First-principles data

Formula, Space group, System, Theory, Remark, Result
Sr2Ni4Ga3Sn, C222, "Li substituting for Ga (4-fold site), 1 in 9", r2SCAN, -, electronic DOS in a window of about ±0.4 eV centered on the Fermi energy 0.595 states/eV per atom
V3C, Pmmn, "(100) surface, 4.1 Å film", LDA, doubtful: it includes the strain energy of another functional's geometry, E_surf 2.85 J/m²
theta-MnN, I4/mmm, "Ni_Mn defect, 1 out of 16", r²SCAN+rVV10, doubtful, total spin moment per cell 2.088 μB
Ni6PtGe4, P3m1, -, r2SCAN, -, cell parameter a 3.925 Å; c lattice constant 10.81 Å
MgYCu2, Fm-3m, -, r2SCAN, -, cell parameter a 6.616 Å
SnGeSeTe, R3m, "(11-20) surface, 6.3 Å film", WC, doubtful: it includes the strain energy of another functional's geometry, E_surf 0.42 J/m²
monoclinic NaAuSe2, P2_1/c, "(010) face, t_film = 12.5 Å", HSE12s+SOC, doubtful: it includes the strain energy of another functional's geometry, E_surf 0.72 J/m²
hexagonal Y2Ni12P7, P-6, -, GAM, -, electronic DOS in a window of about ±0.4 eV centered on the Fermi energy 0.540 states/eV per atom
CaYS2, C2/m, -, PET-OMat-S (machine-learned potential), -, mean atomic volume 22.0 Å^3/atom
rocksalt SrS, -, "(110) face, t_film = 4.2 Å", rVV10, -, electron affinity (EA) 2.27 eV
Ta4CuTe4Se4, F-43m, "neutral Se vacancy, 52-atom cell, from the pure elements", HSE06, doubtful: it includes the strain energy of another functional's geometry, E_f 3.62 eV
tetragonal TiRu5Si4, P4/mmm, "(101) face, t_film = 8.6 Å", HSE06, -, electronic DOS in a window of about ±0.2 eV centered on the Fermi energy 0.315 states/eV per atom